Cl-site Se (Se_Cl) (next to 1 Ca and 2 Mg) in MgCaCl₄ (C2/m, #12) (1 in 24) was studied in r2SCAN+rVV10, where its total spin moment ms of the cell equals 1 μ_B and its max. atomic spin moment ms equals 0.523 μ_B.

Within DFT-r2SCAN, a neutral P vacancy defect (Vac_P) (next to 1 Ga and 3 In) in ordered In₀.₅Ga₀.₅P (Pmn2₁, #31) (under -2.25% of biaxial strain in the (001) plane, 32-atom cell) is found to have a total spin moment ms of the cell of 0.926 μ_B and a max. atomic spin moment ms of 0.095 μ_B.